Simulation summary

formula	space group	system	method	result
RuB2	No. 59	+2% uniaxial strain along [001]	DFT-PBEsol	density of states N(E) averaged over approximately EF ± 0.2 eV 0.219 states/eV per atom; total energy per atom referenced to zero strain 7.271 meV atom⁻¹; longitudinal stress in uniaxial tension (+) or compression (−) 12.86 GPa
orthorhombic PtSi	Pnma	+2% uniaxial strain along [010]	DFT-PBEsol	density of states N(E) averaged over approximately EF ± 0.2 eV 0.223 states/eV per atom; total energy per atom referenced to zero strain 3.245 meV atom⁻¹; longitudinal stress in uniaxial tension (+) or compression (−) 3.318 GPa
Ta3Nb2N5	No. 8	-	SCAN	density of states N(E) averaged over approximately EF ± 0.2 eV 0.044 states/eV per atom
Pb2Pd	No. 139	-	vdW-DF-C09	density of states N(E) averaged over approximately EF ± 0.2 eV 0.594 states/eV per atom; average Fermi velocity 8.001 10⁵ m/s; Voigt–Reuss–Hill shear modulus 12.87 GPa; Young's modulus E in the Hill approximation 36.10 GPa; elastic tensor component C11 92.69 GPa; elastic tensor component C12 53.98 GPa